Calculated properties

## single gas-phase pair of neutral H and Pt atoms, lowest-energy electronic solution found, vs. two non-interacting atoms
scalar-relativistic ωB97M-V results
remark: not checked against measurements; lacks spin-orbit coupling, which matters here
interaction energy (1 Å apart): 4.256 eV
interaction energy (1.1 Å apart): 0.577 eV
interaction energy (1.2 Å apart): -1.564 eV
interaction energy (1.3 Å apart): -2.742 eV

## single gas-phase pair of neutral Ga and In atoms, lowest-energy electronic solution found, vs. two non-interacting atoms
scalar-relativistic PBE0 results
remark: not checked against measurements
interaction energy (0.7 Å apart): 707.2 eV
interaction energy (0.8 Å apart): 436.7 eV
interaction energy (0.9 Å apart): 276.5 eV
interaction energy (1 Å apart): 172.7 eV
interaction energy (1.1 Å apart): 107.6 eV
interaction energy (1.2 Å apart): 67.84 eV

## single gas-phase pair of neutral As and Zr atoms, lowest-energy electronic solution found, vs. two non-interacting atoms
scalar-relativistic CCSD(T) results
remark: not checked against measurements
interaction energy (0.4 Å apart): 3924.5 eV
interaction energy (0.45 Å apart): 2816.1 eV
interaction energy (0.5 Å apart): 2091.9 eV
interaction energy (0.6 Å apart): 1118.1 eV
interaction energy (0.7 Å apart): 631.6 eV
interaction energy (0.8 Å apart): 383.7 eV

## an isolated pair of neutral As and Sb atoms, lowest electronic state found, relative to the separate atoms
scalar-relativistic Hartree-Fock results
remark: not checked against measurements
interaction energy (0.7 Å apart): 828.7 eV
interaction energy (0.8 Å apart): 508.4 eV
interaction energy (0.9 Å apart): 311.4 eV
interaction energy (1 Å apart): 193.9 eV
interaction energy (1.1 Å apart): 124.1 eV
interaction energy (1.2 Å apart): 81.31 eV

## an isolated pair of neutral Zn and Xe atoms, lowest electronic state found, relative to the separate atoms
scalar-relativistic MP2 results
remark: not checked against measurements
interaction energy (1 Å apart): 179.2 eV
interaction energy (1.1 Å apart): 115.0 eV
interaction energy (1.2 Å apart): 75.94 eV
interaction energy (1.3 Å apart): 51.34 eV
interaction energy (1.4 Å apart): 35.29 eV
interaction energy (1.5 Å apart): 24.55 eV

## single gas-phase pair of neutral Ca and Cd atoms, lowest-energy electronic solution found, vs. two non-interacting atoms
scalar-relativistic PBE0 results
remark: not checked against measurements
interaction energy (1.2 Å apart): 64.02 eV
interaction energy (1.3 Å apart): 44.30 eV
interaction energy (1.4 Å apart): 31.05 eV
interaction energy (1.5 Å apart): 22.11 eV
interaction energy (1.6 Å apart): 16.03 eV
interaction energy (1.8 Å apart): 8.836 eV

## an isolated pair of neutral V and As atoms, lowest electronic state found, relative to the separate atoms
scalar-relativistic CCSD(T) results
remark: not checked against measurements
interaction energy (0.25 Å apart): 8149.1 eV
interaction energy (0.3 Å apart): 5299.6 eV
interaction energy (0.35 Å apart): 3651.9 eV
interaction energy (0.4 Å apart): 2563.1 eV
interaction energy (0.45 Å apart): 1777.6 eV
interaction energy (0.5 Å apart): 1265.5 eV

## single gas-phase pair of neutral P and Sr atoms, lowest-energy electronic solution found, vs. two non-interacting atoms
scalar-relativistic Hartree-Fock results
remark: not checked against measurements
interaction energy (0.5 Å apart): 1152.8 eV
interaction energy (0.6 Å apart): 651.4 eV
interaction energy (0.7 Å apart): 402.4 eV
interaction energy (0.8 Å apart): 267.1 eV
interaction energy (0.9 Å apart): 182.9 eV
interaction energy (1 Å apart): 124.5 eV

## single gas-phase pair of neutral Nb and Ag atoms, lowest-energy electronic solution found, vs. two non-interacting atoms
scalar-relativistic ωB97M-V results
remark: not checked against measurements
interaction energy (2.2 Å apart): -0.150 eV
interaction energy (2.4 Å apart): -1.106 eV

## an isolated pair of neutral N and Rb atoms, lowest electronic state found, relative to the separate atoms
scalar-relativistic CCSD(T) results
remark: not checked against measurements
interaction energy (1.6 Å apart): 3.054 eV
interaction energy (1.8 Å apart): 1.596 eV
interaction energy (2 Å apart): 0.192 eV
interaction energy (2.2 Å apart): -0.530 eV

## single gas-phase pair of neutral Co and Cu atoms, lowest-energy electronic solution found, vs. two non-interacting atoms
scalar-relativistic r²SCAN results
remark: not checked against measurements
interaction energy (0.6 Å apart): 631.0 eV
interaction energy (0.7 Å apart): 359.8 eV
interaction energy (0.8 Å apart): 216.8 eV

## single gas-phase pair of neutral Cl and Tl atoms, lowest-energy electronic solution found, vs. two non-interacting atoms
scalar-relativistic MP2 results
remark: not checked against measurements
interaction energy (0.45 Å apart): 2686.4 eV
interaction energy (0.5 Å apart): 1957.7 eV
interaction energy (0.6 Å apart): 1111.9 eV
interaction energy (0.7 Å apart): 661.7 eV
interaction energy (0.8 Å apart): 398.9 eV
interaction energy (0.9 Å apart): 246.3 eV